First-principles data

- Mo [Im-3m], vacancy-trapped chlorine, Cl coordinated by 9 Mo: r2SCAN+rVV10 on rescaled r2SCAN geometries (remark: not checked against measurements) binding energy of interstitial chlorine to the vacancy excluding ZPE (positive for attraction) 6.28 eV, E_b(Cl–vacancy) for interstitial Cl (positive = bound, incl. r²SCAN ZPE) 6.32 eV
- TaC [Fm-3m], Cl trapped at a vacancy of C, Cl next to 6 Ta and 12 C: r2SCAN (remark: not checked against measurements; the small cell strains the interstitial, raising its energy) binding energy of interstitial chlorine to the vacancy excluding ZPE (positive for attraction) 5.51 eV, vacancy trapping energy of interstitial chlorine with zero-point correction (positive when trapping is favorable) 5.51 eV
- RuAl [Pm-3m], one Cl atom captured by the Al monovacancy, Cl with 8 Ru and 6 Al neighbors: r2SCAN+rVV10 on rescaled r2SCAN geometries (remark: not checked against measurements; the lone vacancy reconstructs, with one Ru atom moved from its own site to a site of Al) binding energy of interstitial chlorine to the vacancy excluding ZPE (positive for attraction) 4.35 eV, E_b(Cl–vacancy) for interstitial Cl (positive = bound, incl. r²SCAN ZPE) 4.40 eV
- Ni3Al [Pm-3m], one Cl atom captured by the Al monovacancy, Cl coordinated by 12 Ni: r2SCAN+rVV10 on rescaled r2SCAN geometries (remark: not checked against measurements; run without spin, though r2SCAN would give the crystal moments; the small cell strains the interstitial, raising its energy) binding energy of interstitial chlorine to the vacancy excluding ZPE (positive for attraction) 3.94 eV, E_b(Cl–vacancy) for interstitial Cl (positive = bound, incl. r²SCAN ZPE) 3.99 eV
- Mo3Al [Pm-3n], one Cl atom captured by the Al monovacancy, Cl coordinated by 11 Mo: r2SCAN+rVV10 on rescaled r2SCAN geometries (remark: not checked against measurements) binding energy of interstitial chlorine to the vacancy excluding ZPE (positive for attraction) 5.78 eV, E_b(Cl–vacancy) for interstitial Cl (positive = bound, incl. r²SCAN ZPE) 5.82 eV
- RhAl [Pm-3m], Cl trapped at a vacancy of Al, Cl next to 8 Rh and 6 Al: r2SCAN (remark: not checked against measurements; the small cell strains the interstitial, raising its energy) binding energy of interstitial chlorine to the vacancy excluding ZPE (positive for attraction) 4.35 eV, vacancy trapping energy of interstitial chlorine with zero-point correction (positive when trapping is favorable) 4.39 eV
- ZrN [Fm-3m], one Cl atom captured by the Zr monovacancy, Cl with 6 N and 4 Zr neighbors: r2SCAN+rVV10 on rescaled r2SCAN geometries (remark: not checked against measurements; the small cell strains the interstitial, raising its energy) binding energy of interstitial chlorine to the vacancy excluding ZPE (positive for attraction) 3.59 eV, E_b(Cl–vacancy) for interstitial Cl (positive = bound, incl. r²SCAN ZPE) 3.60 eV
- AuAl2 [Fm-3m], Cl trapped at a vacancy of Al, Cl next to 4 Au and 6 Al: RPBE on rescaled r2SCAN geometries (remark: not checked against measurements) binding energy of interstitial chlorine to the vacancy excluding ZPE (positive for attraction) 2.03 eV, E_b(Cl–vacancy) for interstitial Cl (positive = bound, incl. r²SCAN ZPE) 2.03 eV
- IrAl [Pm-3m], one Cl atom captured by the Al monovacancy, Cl with 8 Ir and 6 Al neighbors: PBEsol on rescaled r2SCAN geometries (remark: not checked against measurements; the real crystal is probably full of vacancies, unlike this ideal one; the small cell strains the interstitial, raising its energy) binding energy of interstitial chlorine to the vacancy excluding ZPE (positive for attraction) 4.28 eV, E_b(Cl–vacancy) for interstitial Cl (positive = bound, incl. r²SCAN ZPE) 4.32 eV
- Ta2N [P-31m], Cl trapped at a vacancy of Ta, Cl next to 5 Ta and 4 N: r2SCAN (remark: not checked against measurements; the lowest interstitial has a host atom off its site, which may take a high barrier to reach) binding energy of interstitial chlorine to the vacancy excluding ZPE (positive for attraction) 4.79 eV, vacancy trapping energy of interstitial chlorine with zero-point correction (positive when trapping is favorable) 4.81 eV
- Ru2Al3 [I4/mmm], one Cl atom captured by the Al monovacancy, most favorable of the nonequivalent Al sites, Cl surrounded by 4 Ru and 5 Al atoms: r2SCAN+rVV10 on rescaled r2SCAN geometries (remark: not checked against measurements) binding energy of interstitial chlorine to the vacancy excluding ZPE (positive for attraction) 4.69 eV, E_b(Cl–vacancy) for interstitial Cl (positive = bound, incl. r²SCAN ZPE) 4.70 eV
- NiSi [Pnma], one Cl atom captured by the Si monovacancy, Cl coordinated by 6 Ni: r2SCAN (remark: not checked against measurements; the small cell strains the interstitial, raising its energy) binding energy of interstitial chlorine to the vacancy excluding ZPE (positive for attraction) 3.93 eV, vacancy trapping energy of interstitial chlorine with zero-point correction (positive when trapping is favorable) 3.92 eV
- PtAl2 [Fm-3m], Cl trapped at a vacancy of Pt, Cl next to 8 Al: r2SCAN (remark: not checked against measurements; a lower, broken-up form of the interstitial isn't counted) binding energy of interstitial chlorine to the vacancy excluding ZPE (positive for attraction) 4.16 eV, vacancy trapping energy of interstitial chlorine with zero-point correction (positive when trapping is favorable) 4.18 eV
- RuSi [Pm-3m], one Cl atom captured by the Ru monovacancy, Cl with 6 Si and 2 Ru neighbors: PBEsol on rescaled r2SCAN geometries (remark: not checked against measurements; the small cell strains the interstitial, raising its energy) binding energy of interstitial chlorine to the vacancy excluding ZPE (positive for attraction) 4.83 eV, E_b(Cl–vacancy) for interstitial Cl (positive = bound, incl. r²SCAN ZPE) 4.84 eV